Calculated properties

r2SCAN+rVV10 gives Rb3LaBi2S6 (C2/m) a field gradient Vzz (La) of 6.50 ×10²¹ V/m², a field gradient's asymmetry (La) of 0.02, a quadrupole coupling size (La) of 32.4 MHz, a highest NQR line (La) of 6.94 MHz, a field gradient Vzz (Bi) of -1.04 ×10²¹ V/m² and a field gradient's asymmetry (Bi) of 0.08. r2SCAN+U+rVV10 gives TlCuMn2Cl6 (thallium copper manganese chloride) (C2/c) a field gradient Vzz (Mn) of 2.32 ×10²¹ V/m², a field gradient's asymmetry (Mn) of 0.42, a quadrupole coupling size (Mn) of 18.5 MHz and a highest NQR line (Mn) of 5.39 MHz. DFT-r2SCAN gives the Ni-Rh-Pd compound NiRh2Pd (P4/mmm) a field gradient Vzz (Ni) of -3.71 ×10²¹ V/m², a field gradient's asymmetry (Ni) of 0.00, a quadrupole coupling size (Ni) of 14.5 MHz, a highest NQR line (Ni) of 7.27 MHz, a field gradient Vzz (Rh) of -1.42 ×10²¹ V/m² and a field gradient's asymmetry (Rh) of 0.00. r2SCAN+rVV10 predicts that C14H24Cu2O22 (P-1) has a field gradient Vzz (Cu) of -12.9 ×10²¹ V/m², a field gradient's asymmetry (Cu) of 0.13, a quadrupole coupling size (Cu) of 68.4 MHz and a highest NQR line (Cu) of 34.3 MHz. DFT-r2SCAN gives CdSO3 (P2_1/c) a field gradient Vzz (Cd) of 6.05 ×10²¹ V/m², a field gradient's asymmetry (Cd) of 0.94, a field gradient Vzz (S) of -20.4 ×10²¹ V/m², a field gradient's asymmetry (S) of 0.03, a quadrupole coupling size (S) of 34.2 MHz and a highest NQR line (S) of 17.1 MHz. r2SCAN+rVV10 predicts that BePH3 (C2) has a field gradient Vzz (Be) of 0.35 ×10²¹ V/m², a field gradient's asymmetry (Be) of 0.65, a quadrupole coupling size (Be) of 0.447 MHz, a highest NQR line (Be) of 0.239 MHz, a field gradient Vzz (P) of -9.25 ×10²¹ V/m² and a field gradient's asymmetry (P) of 0.84. DFT-r2SCAN predicts that Sc6P2TeSe3 (C2/m) has a field gradient Vzz (P) of -0.45 ×10²¹ V/m², a field gradient's asymmetry (P) of 0.42, a field gradient Vzz (Te) of 4.21 ×10²¹ V/m² and a field gradient's asymmetry (Te) of 0.09. r2SCAN+rVV10 gives Ba2Cu2UTe5 (barium copper uranium telluride) (C2/m) a field gradient Vzz (Ba) of 4.83 ×10²¹ V/m², a field gradient's asymmetry (Ba) of 0.23, a quadrupole coupling size (Ba) of 27.5 MHz, a highest NQR line (Ba) of 13.9 MHz, a field gradient Vzz (Cu) of 1.53 ×10²¹ V/m² and a field gradient's asymmetry (Cu) of 0.15. r2SCAN+rVV10 predicts that Tl2RaO2 (thallium radium oxide) (R-3m) has a field gradient Vzz (Tl) of -7.70 ×10²¹ V/m², a field gradient's asymmetry (Tl) of 0.00, a field gradient Vzz (Ra) of -23.9 ×10²¹ V/m², a field gradient's asymmetry (Ra) of 0.00, a field gradient Vzz (O) of -1.10 ×10²¹ V/m² and a field gradient's asymmetry (O) of 0.00. DFT-r2SCAN gives LuZrF7 (P21) a field gradient Vzz (Lu) of 10.5 ×10²¹ V/m², a field gradient's asymmetry (Lu) of 0.35, a quadrupole coupling size (Lu) of 890 MHz, a highest NQR line (Lu) of 188 MHz, a field gradient Vzz (Zr) of -2.39 ×10²¹ V/m² and a field gradient's asymmetry (Zr) of 0.94. r2SCAN+U+rVV10 gives Rb3TlMn2Br9 (rubidium thallium manganese bromide) (P-3m1) a field gradient Vzz (Tl) of -1.96 ×10²¹ V/m², a field gradient's asymmetry (Tl) of 0.00, a field gradient Vzz (Mn) of 0.08 ×10²¹ V/m², a field gradient's asymmetry (Mn) of 0.00, a quadrupole coupling size (Mn) of 0.655 MHz and a highest NQR line (Mn) of 0.196 MHz. r2SCAN+U predicts that Na3Sc2MoO6 (C2/m) has a field gradient Vzz (Sc) of 2.08 ×10²¹ V/m², a field gradient's asymmetry (Sc) of 0.01, a quadrupole coupling size (Sc) of 11.1 MHz, a highest NQR line (Sc) of 2.37 MHz, a field gradient Vzz (Mo) of 1.91 ×10²¹ V/m² and a field gradient's asymmetry (Mo) of 0.03.